Simulation summary

| compound | space group | system | method | remark | result | measured |
|---|---|---|---|---|---|---|
| BaNiCl6 | #166 | at 4 GPa | r2SCAN | - | photon energy at which the absorption coefficient reaches 10 μm⁻¹ 0.902 eV; index of refraction at 589 nm 1.625; 589 nm extinction coefficient 1.428; index of refraction at 193 nm 1.923; 193 nm extinction coefficient 0.034 | - |
| Na2MnSnTe4 | #81 | - | DD-PBE0 | doubtful: the result may have an error that comes from the set-up or the analysis | photon energy at which the absorption coefficient reaches 10 μm⁻¹ 1.271 eV | - |
| ordered SrHf0.5Ti0.5O3 | #123 | at 5 GPa | PBEsol | - | photon energy at which the absorption coefficient reaches 10 μm⁻¹ 3.228 eV; reflectivity R(λ = 589 nm) 18.24 %; index of refraction at 589 nm 2.491; 589 nm extinction coefficient 0.003; index of refraction at 193 nm 2.583; 193 nm extinction coefficient 0.897 | - |
| SrO2 | Pnma | -1.6% biaxial strain in the (001) plane | PBEsol | - | photon energy at which the absorption coefficient reaches 10 μm⁻¹ 5.634 eV; reflectivity R(λ = 589 nm) 8.018 %; index of refraction at 589 nm 1.790; 589 nm extinction coefficient 0.000; index of refraction at 193 nm 2.085; 193 nm extinction coefficient 0.228 | - |
| ScKS2O8 | #12 | - | PBEsol | - | photon energy at which the absorption coefficient reaches 10 μm⁻¹ 4.827 eV; reflectivity R(λ = 589 nm) 7.003 %; index of refraction at 589 nm 1.720; 589 nm extinction coefficient 0.000; index of refraction at 193 nm 1.982; 193 nm extinction coefficient 0.204 | ScKS2O8 (phase not stated): refractive index = 1.528 (single crystal, at 589 nm, in the basal plane, crystals regarded as uniaxial positive) |
| MgLa2ZrO6 | R-3 | +1.5% biaxial strain in the (0001) plane, other dimensions held | HSE06 | - | photon energy at which the absorption coefficient reaches 10 μm⁻¹ 6.530 eV; reflectivity R(λ = 589 nm) 11.37 %; index of refraction at 589 nm 2.017; 589 nm extinction coefficient 0.000; index of refraction at 193 nm 2.800; 193 nm extinction coefficient 0.082 | - |
| MgAl2HfO6 | #164 | - | HSE06+D3(BJ) | - | photon energy at which the absorption coefficient reaches 10 μm⁻¹ 6.646 eV; reflectivity R(λ = 589 nm) 8.008 %; index of refraction at 589 nm 1.789; 589 nm extinction coefficient 0.000; index of refraction at 193 nm 2.053; 193 nm extinction coefficient 0.119 | - |
| Cs2GaH4F | #123 | - | r2SCAN | - | photon energy at which the absorption coefficient reaches 10 μm⁻¹ 4.175 eV; reflectivity R(λ = 589 nm) 8.300 %; index of refraction at 589 nm 1.809; 589 nm extinction coefficient 0.007; index of refraction at 193 nm 1.840; 193 nm extinction coefficient 0.758 | - |
| CsAgCdSe2 | #119 | - | rev-vdW-DF2 | - | photon energy at which the absorption coefficient reaches 10 μm⁻¹ 2.135 eV; reflectivity R(λ = 589 nm) 23.93 %; index of refraction at 589 nm 2.829; 589 nm extinction coefficient 0.462; index of refraction at 193 nm 1.570; 193 nm extinction coefficient 2.054 | - |
| ZnGeO3 | Pnma | - | TASK | - | photon energy at which the absorption coefficient reaches 10 μm⁻¹ 5.149 eV; reflectivity R(λ = 589 nm) 9.975 %; index of refraction at 589 nm 1.923; 589 nm extinction coefficient 0.000; index of refraction at 193 nm 2.148; 193 nm extinction coefficient 0.280 | - |
| AlBiO3 | #12 | (001) biaxial strain, ε = -2% | PBEsol | - | photon energy at which the absorption coefficient reaches 10 μm⁻¹ 3.136 eV; reflectivity R(λ = 589 nm) 20.72 %; index of refraction at 589 nm 2.671; 589 nm extinction coefficient 0.000; index of refraction at 193 nm 2.013; 193 nm extinction coefficient 1.419 | - |
| ordered In0.5Ga0.5N | #164 | - | M05 | - | photon energy at which the absorption coefficient reaches 10 μm⁻¹ 4.254 eV; reflectivity R(λ = 589 nm) 20.73 %; index of refraction at 589 nm 2.672; 589 nm extinction coefficient 0.000; index of refraction at 193 nm 3.289; 193 nm extinction coefficient 1.450 | - |
| Cs3SF | #221 | - | DSH | doubtful: the result may have an error that comes from the set-up or the analysis | photon energy at which the absorption coefficient reaches 10 μm⁻¹ 4.417 eV; reflectivity R(λ = 589 nm) 8.695 %; index of refraction at 589 nm 1.836; index of refraction at 193 nm 1.046; 193 nm extinction coefficient 0.795 | - |
| CO2 | #136 | at 8 GPa | LAK | - | photon energy at which the absorption coefficient reaches 10 μm⁻¹ 8.354 eV; reflectivity R(λ = 589 nm) 6.267 %; index of refraction at 589 nm 1.668; 589 nm extinction coefficient 0.000; index of refraction at 193 nm 1.912; 193 nm extinction coefficient 0.000 | CO2 (cubic) at ambient pressure: refractive index = 1.4 (at 589 nm, solid CO2) |
| RhGeS | #14 | - | PBEsol | doubtful: so small a gap may close between the k-points | photon energy at which the absorption coefficient reaches 10 μm⁻¹ 0.927 eV; reflectivity R(λ = 589 nm) 47.28 %; index of refraction at 589 nm 4.552; 589 nm extinction coefficient 1.928; index of refraction at 193 nm 1.524; 193 nm extinction coefficient 2.139 | - |
| BaZrF6 | #225 | (110) biaxial strain, ε = -1.5% | r2SCAN | - | photon energy at which the absorption coefficient reaches 10 μm⁻¹ 8.112 eV; reflectivity R(λ = 589 nm) 2.627 %; index of refraction at 589 nm 1.387; 589 nm extinction coefficient 0.000; index of refraction at 193 nm 1.527; 193 nm extinction coefficient 0.000 | - |
| defect chalcopyrite MnGa2Se4 | - | [001] axis strained uniaxially by +0.5% | r2SCAN | - | photon energy at which the absorption coefficient reaches 10 μm⁻¹ 2.881 eV; reflectivity R(λ = 589 nm) 24.19 %; index of refraction at 589 nm 2.934; 589 nm extinction coefficient 0.073; index of refraction at 193 nm 2.140; 193 nm extinction coefficient 1.843 | - |
| GeHfO3 | #99 | - | LAK | - | photon energy at which the absorption coefficient reaches 10 μm⁻¹ 3.814 eV; reflectivity R(λ = 589 nm) 17.00 %; index of refraction at 589 nm 2.404; 589 nm extinction coefficient 0.000; index of refraction at 193 nm 2.252; 193 nm extinction coefficient 1.688 | - |
| LiBSe2 | I-42d | -1.5% uniaxial strain along [001], other dimensions held | LDA | - | photon energy at which the absorption coefficient reaches 10 μm⁻¹ 3.726 eV; reflectivity R(λ = 589 nm) 23.30 %; index of refraction at 589 nm 2.867; 589 nm extinction coefficient 0.000; index of refraction at 193 nm 2.266; 193 nm extinction coefficient 2.339 | - |
| H4NiO2I2 | #53 | at 2.5 GPa | TASK | - | photon energy at which the absorption coefficient reaches 10 μm⁻¹ 2.356 eV; reflectivity R(λ = 589 nm) 16.96 %; index of refraction at 589 nm 2.381; 589 nm extinction coefficient 0.194; 193 nm extinction coefficient 0.058 | - |
| SrO | #194 | - | SCAN | - | photon energy at which the absorption coefficient reaches 10 μm⁻¹ 4.233 eV; reflectivity R(λ = 589 nm) 10.84 %; index of refraction at 589 nm 1.982; 589 nm extinction coefficient 0.000; index of refraction at 193 nm 1.765; 193 nm extinction coefficient 0.928 | SrO (Fm-3m): refractive index = 1.871 (at 589 nm) |
| SiC | #156 | [1-100] axis strained uniaxially by -2% | EV93 | - | photon energy at which the absorption coefficient reaches 10 μm⁻¹ 4.748 eV; reflectivity R(λ = 589 nm) 21.39 %; index of refraction at 589 nm 2.721; 589 nm extinction coefficient 0.000; index of refraction at 193 nm 3.942; 193 nm extinction coefficient 1.509 | unstrained SiC (moissanite, P63mc): refractive index = 2.69 (single crystal) |
| SrPbZn2O2S2 | #156 | [11-20] axis strained uniaxially by -1.2% | DD-r²SCANH | - | photon energy at which the absorption coefficient reaches 10 μm⁻¹ 4.418 eV; reflectivity R(λ = 589 nm) 15.97 %; index of refraction at 589 nm 2.331; 589 nm extinction coefficient 0.000; index of refraction at 193 nm 2.628; 193 nm extinction coefficient 0.994 | - |
| wurtz-stannite Cu2ZnSiS4 | - | +1.5% [001] uniaxial strain, lateral dimensions fixed | PBEsol | - | photon energy at which the absorption coefficient reaches 10 μm⁻¹ 2.779 eV; reflectivity R(λ = 589 nm) 27.43 %; index of refraction at 589 nm 3.194; 589 nm extinction coefficient 0.129; index of refraction at 193 nm 2.406; 193 nm extinction coefficient 1.904 | - |